Computed values

a regular Si-O bond near the interface of monoclinic HfO2(001) on amorphous SiO2, 0.6 Å into the amorphous SiO2 from interface 1, total charge 0, reaction: Si-O + a free H atom → Si• + H-O by HISS + transition-state theory with a kT/h prefactor (remark: one path at one site in one model; the bonds that change differ from those named; the path may cross electronic states; not checked against measurements) → log10 of the zero-point-corrected forward rate per second (at 125 °C) 4.2, log10 of the zero-point-corrected forward rate per second (at 400 °C) 8.0, log10 of the zero-point-corrected reverse rate per second (at 125 °C) 10.6, log10 of the zero-point-corrected reverse rate per second (at 400 °C) 11.8